With transition-state theory on RPBE with PBEsol's prefactor, we obtain for a single Au adatom on the Rh(111) surface (remark: the same calculation in r2SCAN+rVV10 missed its lab check on barriers; only a scale, as the barrier is under 3 kT) an adatom hop rate per path along the easy diffusion direction at 250 °C of 1e+11 s⁻¹ and an adatom hop rate per path along the easy diffusion direction at 400 °C of 1.8e+11 s⁻¹.

With transition-state theory on PBEsol with r²SCAN+rVV10's prefactor, we obtain for a single Ga adatom on the Al(100) surface (remark: the same calculation in r2SCAN+rVV10 missed its lab check on barriers) an adatom hop rate per path along the easy diffusion direction at 25 °C of 11000 s⁻¹, an adatom hop rate per path along the easy diffusion direction at 100 °C of 580000 s⁻¹, an adatom hop rate per path along the easy diffusion direction at 250 °C of 5.3e+07 s⁻¹ and an adatom hop rate per path along the easy diffusion direction at 400 °C of 6.5e+08 s⁻¹.

With transition-state theory on RPBE with PBEsol's prefactor, we obtain for an isolated Cu adatom on 2 ML of pseudomorphic Cu on Pt(111) (remark: not checked against measurements; it's partly embedded in the top layer; the added element's arrangement is assumed; only a scale, as the barrier is under 3 kT) an adatom hop rate per path along the easy diffusion direction at 25 °C of 5.8e+11 s⁻¹, an adatom hop rate per path along the easy diffusion direction at 100 °C of 8.8e+11 s⁻¹, an adatom hop rate per path along the easy diffusion direction at 250 °C of 1.4e+12 s⁻¹ and an adatom hop rate per path along the easy diffusion direction at 400 °C of 1.9e+12 s⁻¹.

Calculations on an isolated Co adatom on Ta(110) whose top layer contains Sb at a fraction of 1/4 with transition-state theory on r²SCAN+rVV10 (remark: not checked against measurements; the adatom is metastable, as it's lower once it enters or rearranges the surface; the adatom is partly embedded, or the surface buckles under it; functionals disagree on its spin; the added element's arrangement is assumed) yield an adatom hop rate per path along the easy diffusion direction at 25 °C of 0.22 s⁻¹, an adatom hop rate per path along the easy diffusion direction at 100 °C of 100 s⁻¹, an adatom hop rate per path along the easy diffusion direction at 250 °C of 120000 s⁻¹ and an adatom hop rate per path along the easy diffusion direction at 400 °C of 5.8e+06 s⁻¹.

Calculations on Ni/W(110) (single adatom, 3% biaxial tensile strain) with transition-state theory on PBEsol with r²SCAN+rVV10's prefactor (remark: not checked against measurements) yield an adatom hop rate per path along the easy diffusion direction at 25 °C of 2900 s⁻¹, an adatom hop rate per path along the easy diffusion direction at 100 °C of 150000 s⁻¹, an adatom hop rate per path along the easy diffusion direction at 250 °C of 1.3e+07 s⁻¹ and an adatom hop rate per path along the easy diffusion direction at 400 °C of 1.5e+08 s⁻¹.

With transition-state theory on r²SCAN+rVV10, we obtain for a single Ta adatom on the Au(111) surface (remark: this method missed its lab check on barriers; the adatom is metastable, as it's lower once it enters or rearranges the surface; the prefactor is assumed, and may be tenfold off; only a scale, as the barrier is under 3 kT) an adatom hop rate per path along the easy diffusion direction at 25 °C of 4.1e+11 s⁻¹, an adatom hop rate per path along the easy diffusion direction at 100 °C of 8.8e+11 s⁻¹, an adatom hop rate per path along the easy diffusion direction at 250 °C of 2.3e+12 s⁻¹ and an adatom hop rate per path along the easy diffusion direction at 400 °C of 4.2e+12 s⁻¹.

Calculations on a single Hf adatom on monolayer WSe2 with transition-state theory on rev-vdW-DF2 with r²SCAN+rVV10's prefactor (remark: the same calculation in r2SCAN+rVV10 missed its lab check on barriers; the adatom is metastable, as it's lower once it enters or rearranges the surface) yield an adatom hop rate per path along the easy diffusion direction at 25 °C of 42 s⁻¹, an adatom hop rate per path along the easy diffusion direction at 100 °C of 7200 s⁻¹, an adatom hop rate per path along the easy diffusion direction at 250 °C of 2.6e+06 s⁻¹ and an adatom hop rate per path along the easy diffusion direction at 400 °C of 6.8e+07 s⁻¹.